Computed values

Compound; Space group; lab value; Theory; Remark; Result
SnLa2Te; C2/c; -; r²SCAN+rVV10; -; bulk modulus K 52 GPa
WK2Se4; Pnma; -; perturbation theory (r²SCAN); -; optical dielectric constant (AMSET input) 5.0
ZnAgLaAs2 (0001); P3m1; -; r²SCAN+rVV10; may be polar; specific surface energy 0.77 J/m²
GeI2 (10-17); R-3m; -; r²SCAN+rVV10; -; specific surface energy 0.20 J/m²
PbGeS2; Pmc21; -; r²SCAN+rVV10; -; "mass per unit volume 6.17 g/cm^3; ΔE vs. competing phases 37 meV atom⁻¹; E_coh 3.81 eV/atom"
Heusler Ni2MnSb; Fm-3m; saturation moment per atom 0.88 μB (L21, spontaneous magnetisation at 4.2 or 5 K); DFT (PBEsol); the magnetic order is undecided; net spin moment 0.97 μB per atom
Sr3Si4; Immm; -; r2SCAN meta-GGA; -; "mass per unit volume 3.50 g/cm^3; ΔE vs. competing phases 14 meV atom⁻¹; E_coh 3.92 eV/atom; DOS at the Fermi level 0.52 per eV per atom"
AuMn; P4/mmm; -; r2SCAN meta-GGA; -; average volume per atom 16.5 Å³/atom
Ga4CuPt; P4/mmm; -; DFT (PBEsol); -; average volume per atom 16.6 Å³/atom
Os2Ta; I41/amd; -; r2SCAN meta-GGA; -; "mass per unit volume 20.32 g/cm^3; ΔE vs. competing phases 37 meV atom⁻¹; E_coh 8.29 eV/atom; DOS at the Fermi level 0.68 per eV per atom"
MnSc2H6; Fm-3m; -; r2SCAN meta-GGA; -; "mass per unit volume 3.65 g/cm^3; ΔE vs. competing phases 6 meV atom⁻¹; E_coh 3.34 eV/atom; DOS at the Fermi level 0.36 per eV per atom"
ZrInS2; P-3m1; -; r²SCAN+rVV10; -; average volume per atom 22.7 Å³/atom